Simulation summary

compound & symmetry & theory & remark & mean electron effective mass [electron masses] \\
\hline
MgCu2SiTe3Se & No. 8 & GGA-PBEsol & - & 0.10 \\
NaAgTe & No. 216 & AM05 & - & 0.07 \\
Zr3PbO8 & No. 121 & AM05 & - & 0.89 \\
LuInGa2N4 & P3m1 & GGA-PBEsol & - & 0.14 \\
Cd5HgS4Te2 & P3m1 & HISS & - & 0.15 \\
ordered Cs0.5Rb0.5VN2 & No. 216 & N12-SX & - & 0.30 \\
SrBaMgPAs & No. 36 & r²SCAN & - & 0.48 \\
ordered ZnTe0.75Se0.25 & No. 215 & r²SCAN & - & 0.12 \\
LiNbO3-type MgTiO3 & No. 161 & HSE & - & 1.69 \\
Pb3Hf2O7 & No. 139 & WC & - & 0.38 \\
Rb2TiCl4Br2 & I4/mmm & r²SCAN & doubtful & 2.42 \\
Sr2PtO4 & No. 74 & MVS & - & 1.37 \\
ordered Sn0.5Ge0.5Se0.25S0.5Te0.25 & No. 6 & r²SCAN+rVV10 & - & 0.55 \\
Mg2PbSiP4 & No. 82 & mTASK & - & 0.39 \\
Sr2LuAgF8 & I4/mmm & MS0 & - & 0.59 \\
K3H2F & No. 164 & TASK & - & 0.72 \\